Crystal, Case, Functional, Remark, Result
amorphous ternary oxide containing gallium and zinc in a mole ratio of 1 to 5, "O atom (neighbours Ga at 1.90 Å (which has 4 O), Zn at 2.00 Å (4 O), Zn at 2.03 Å (4 O), Zn at 2.12 Å (4 O)), defect-free, quenched sample 5, 1 eV broadening, energy scale calibrated to ZnO's measured peak", r²SCAN with half a core hole, not checked against measurements; a learned potential made the glass, "maximum cross-section σ_max of the 1st of 2 O K-edge absorption peaks 1.34 Mb; σ_peak (O K-edge, 2nd of 2 peaks) 0.61 Mb"
amorphous In-Ga-Zn oxide (In:Ga:Zn = 1:1:2), "mean spectrum of 64 random O atoms, defect-free, 1 eV broadening, energy scale calibrated to ZnO's measured peak", r²SCAN with a full core hole, not checked against measurements; a learned potential made the glass, O K-edge peak absorption cross section (single peak) 0.94 Mb
amorphous InGaZnO_x (In/Ga/Zn molar ratio 2/1/3), "O atom (of a hydroxyl; neighbours Ga at 1.98 Å (which has 4 O), Zn at 2.25 Å (5 O), In at 2.29 Å (6 O); H at 0.975 Å; 0.97 Å from the defect) at interstitial H (charge +1; as a hydroxyl; nearest metals Ga at 2.4 Å, Zn at 2.6 Å, Zn at 2.7 Å, In at 2.7 Å and Ga at 3.0 Å), 1 eV broadening, energy scale calibrated to ZnO's measured peak", r²SCAN with a full core hole, not checked against measurements; a learned potential made the glass, "maximum cross-section σ_max of the 1st of 2 O K-edge absorption peaks 1.53 Mb; σ_peak (O K-edge, 2nd of 2 peaks) 1.12 Mb"
amorphous In-Ga-Zn oxide (In:Ga:Zn = 2:3:1), "O atom (neighbours Ga at 1.89 Å (which has 5 O), Zn at 2.12 Å (5 O), In at 2.24 Å (6 O), In at 2.33 Å (6 O)), defect-free, quenched sample 3, 1 eV broadening, energy scale calibrated to ZnO's measured peak", r²SCAN with half a core hole, not checked against measurements; a learned potential made the glass, "maximum cross-section σ_max of the 1st of 2 O K-edge absorption peaks 1.09 Mb; σ_peak (O K-edge, 2nd of 2 peaks) 1.21 Mb"
amorphous Ga-Zn oxide (Ga:Zn = 1:1), "O atom (of a hydroxyl; neighbours Ga at 1.87 Å (which has 4 O), Ga at 2.06 Å (5 O); H at 0.972 Å; 0.97 Å from the defect) at interstitial H (charge +1; as a hydroxyl; nearest metals Ga at 2.4 Å, Ga at 2.4 Å, Ga at 2.9 Å, Ga at 3.1 Å and Ga at 3.7 Å), 1 eV broadening, energy scale calibrated to ZnO's measured peak", r²SCAN with a full core hole, not checked against measurements; a learned potential made the glass, "maximum cross-section σ_max of the 1st of 2 O K-edge absorption peaks 1.62 Mb; σ_peak (O K-edge, 2nd of 2 peaks) 0.54 Mb"
amorphous InGaZnO_x (In/Ga/Zn molar ratio 5/1/6), "O atom (neighbours Zn at 2.03 Å (which has 5 O), In at 2.15 Å (5 O), In at 2.16 Å (6 O), In at 2.21 Å (5 O)), defect-free, quenched sample 5, 1 eV broadening, energy scale calibrated to ZnO's measured peak", r²SCAN with a full core hole, not checked against measurements; a learned potential made the glass, "maximum cross-section σ_max of the 1st of 4 O K-edge absorption peaks 0.90 Mb; σ_peak (O K-edge, 2nd of 4 peaks) 0.84 Mb; O K-edge absorption cross section at the 3rd of 4 peaks 0.69 Mb; σ_abs at the 4th of 4 O K-edge maxima 0.37 Mb"
amorphous ternary oxide containing indium and zinc in a mole ratio of 1 to 2, "O atom (of a hydroxyl; neighbours In at 2.15 Å (which has 6 O), In at 2.16 Å (5 O); H at 1.005 Å; 1.01 Å from the defect) at interstitial H (charge +1; as a hydroxyl; nearest metals Zn at 2.2 Å, In at 2.5 Å, In at 2.7 Å, Zn at 2.8 Å and Zn at 2.9 Å), 1 eV broadening, energy scale calibrated to ZnO's measured peak", LAK with a full core hole on r²SCAN geometries, not checked against measurements; a learned potential made the glass, "maximum cross-section σ_max of the 1st of 2 O K-edge absorption peaks 0.74 Mb; σ_peak (O K-edge, 2nd of 2 peaks) 1.40 Mb"
amorphous ternary oxide containing indium and gallium in a mole ratio of 1 to 5, "O atom (neighbours Ga at 1.85 Å (which has 4 O), Ga at 1.91 Å (5 O), Ga at 1.97 Å (4 O)), defect-free, quenched sample 2, 1 eV broadening, energy scale calibrated to ZnO's measured peak", r²SCAN with half a core hole, not checked against measurements; a learned potential made the glass, "maximum cross-section σ_max of the 1st of 3 O K-edge absorption peaks 1.37 Mb; σ_peak (O K-edge, 2nd of 3 peaks) 0.49 Mb; O K-edge absorption cross section at the 3rd of 3 peaks 0.46 Mb"
amorphous InGaZnO_x (In/Ga/Zn molar ratio 1/3/6), "O atom (neighbours Zn at 1.89 Å (which has 4 O), Zn at 1.90 Å (4 O), Zn at 2.05 Å (4 O), Zn at 2.05 Å (4 O)), defect-free, quenched sample 7, 1 eV broadening, energy scale calibrated to ZnO's measured peak", r²SCAN with a full core hole, not checked against measurements; a learned potential made the glass, "maximum cross-section σ_max of the 1st of 3 O K-edge absorption peaks 1.14 Mb; σ_peak (O K-edge, 2nd of 3 peaks) 0.87 Mb; O K-edge absorption cross section at the 3rd of 3 peaks 0.57 Mb"
amorphous ternary oxide containing indium and zinc in a mole ratio of 1 to 5, "O atom (neighbours Zn at 1.93 Å (which has 3 O), Zn at 1.94 Å (4 O), Zn at 2.01 Å (4 O), Zn at 2.13 Å (4 O); 1.95 Å from the defect) at an O vacancy (charge +2; the missing O was bonded to 4 Zn; nearest metals Zn at 2.1 Å, Zn at 2.4 Å, Zn at 2.5 Å, Zn at 3.1 Å and Zn at 3.2 Å), 1 eV broadening, energy scale calibrated to ZnO's measured peak", LAK with a full core hole on r²SCAN geometries, not checked against measurements; a learned potential made the glass; includes a lasting rearrangement of the glass, "maximum cross-section σ_max of the 1st of 2 O K-edge absorption peaks 1.14 Mb; σ_peak (O K-edge, 2nd of 2 peaks) 0.59 Mb"
amorphous In-Zn oxide (In:Zn = 2:1), "O atom (neighbours Zn at 2.01 Å (which has 5 O), In at 2.10 Å (6 O), In at 2.18 Å (6 O), In at 2.23 Å (6 O)), defect-free, quenched sample 4, 1 eV broadening, energy scale calibrated to ZnO's measured peak", r²SCAN with a full core hole, not checked against measurements; a learned potential made the glass, "maximum cross-section σ_max of the 1st of 2 O K-edge absorption peaks 0.82 Mb; σ_peak (O K-edge, 2nd of 2 peaks) 1.00 Mb"
amorphous InGaZnO_x (In/Ga/Zn molar ratio 1/1/4), "O atom (neighbours Ga at 1.81 Å (which has 4 O), Zn at 1.86 Å (4 O), Zn at 1.93 Å (4 O)), defect-free, quenched sample 6, 1 eV broadening, energy scale calibrated to ZnO's measured peak", r²SCAN with half a core hole, not checked against measurements; a learned potential made the glass, "maximum cross-section σ_max of the 1st of 3 O K-edge absorption peaks 1.12 Mb; σ_peak (O K-edge, 2nd of 3 peaks) 0.62 Mb; O K-edge absorption cross section at the 3rd of 3 peaks 0.64 Mb"